DFT (r2SCAN) predicts that tellurium-site antimony (site 4 of 4) in Mo4SSe3Te4 (No. 156) (1 in 12) (remark: doubtful: it includes the strain energy of another functional's geometry) has a substitution energy of 1.16 eV. DFT (LDA) gives phosphorus-site arsenic (next to 1 Al and 3 Ga) in GaAlNP (No. 156) (under -1% of biaxial strain in the (0001) plane (on the ordered crystal's own axes), 1 in 8) a substitution energy of 0.69 eV. PET-OMAD-S+D3(BJ) (machine-learned potential) gives sulfur-site chlorine in MoSSe (No. 187) (1 in 8) a substitution energy of 0.81 eV. WC predicts that Al substituting for Zn in Mg3ZnS4 (Pm-3m) (1 in 4) (remark: doubtful) has a substitution energy of -0.85 eV. PET-OMAD-S (machine-learned potential) gives Sc substituting for Zr (next to 3 C and 3 N) in Hf2Zr2CN3 (R3m) (1 in 8) a substitution energy of 0.00 eV. DFT-PBEsol gives nitrogen-site carbon (next to 2 Hf and 4 Ti) in ordered Hf0.5Ti0.5N (No. 123) (1 in 16) a substitution energy of 1.67 eV. DFT (LDA) predicts that silicon-site bismuth in ordered Sn1.5Si1.5N4 (No. 174) (1 in 6) (remark: doubtful: it includes the strain energy of another functional's geometry) has a substitution energy of 6.75 eV. PET-OMat-S (machine-learned potential) gives Zr substituting for Y in LaYAl2O6 (R32) (1 in 4) a substitution energy of 2.41 eV. SevenNet-0 (machine-learned potential) gives oxygen-site fluorine in NaCl-type LaO (1 in 16) a substitution energy of 0.74 eV. DFT (LDA) gives aluminum-site zinc (site 1 of 5) in GaAl5Sb6 (No. 156) (1 in 15) (remark: doubtful) a substitution energy of 0.54 eV. PET-MAD-S 1.6 (machine-learned potential) gives thallium-site cadmium in Mo3TlTe3 (No. 176) (1 in 4) a substitution energy of 0.96 eV. DFT-PBEsol gives magnesium-site bismuth (site 2 of 2) in Mg2GeSiO6 (No. 146) (1 in 8) a substitution energy of 8.27 eV. DFT-PBEsol gives copper-site lithium (site 1 of 3) in ordered Zr0.5Ti0.5Cu (No. 8) (1 in 12) a substitution energy of 1.04 eV. PET-OMat-S (machine-learned potential) gives silicon-site bismuth (site 4 of 5) in Si5C3 (No. 6) (1 in 20) a substitution energy of 4.06 eV. PET-OMat-S (machine-learned potential) predicts that sulfur-site arsenic (next to 4 Y) in KY2CuS4 (No. 63) (1 in 16) has a substitution energy of 2.34 eV. DFT-PBE gives silicon-site germanium in Ta2Si (No. 140) (1 in 8) (remark: doubtful: it includes the strain energy of another functional's geometry) a substitution energy of 1.01 eV. DFT (LDA) predicts that lead-site antimony (next to 6 Mg and 6 Pb) in MgPb2 (No. 187) (1 in 16) has a substitution energy of 0.14 eV. rev-vdW-DF2 predicts that germanium-site gallium (site 2 of 4) in ordered Ge0.4Si0.6 (No. 44) (1 in 12) (remark: doubtful: it includes the strain energy of another functional's geometry) has a substitution energy of 0.43 eV. DFT-PBEsol predicts that nitrogen-site carbon in ordered W0.5Mo0.5N (No. 194) (1 in 16) has a substitution energy of 0.38 eV. DFT-PBEsol predicts that sulfur-site bromine (next to 6 Zr) in ZrWCS (No. 187) (1 in 8) has a substitution energy of 2.08 eV. MACE-MPA-0 (machine-learned potential) predicts that phosphorus-site silicon in chalcopyrite NaPN2 (No. 122) (1 in 8) has a substitution energy of -1.33 eV. MACE-MPA-0 (machine-learned potential) gives Bi substituting for Si in MnCoAlSi (F-43m) (1 in 8) a substitution energy of 4.12 eV. SevenNet-l3i5 (machine-learned potential) predicts that carbon-site nitrogen (site 3 of 3) in Hf3Nb2C5 (No. 12) (1 in 15) has a substitution energy of -1.46 eV. DFT-PBE predicts that bromine-site tellurium in a sheet of Y2C2IBr (1 in 4) has a substitution energy of 1.63 eV.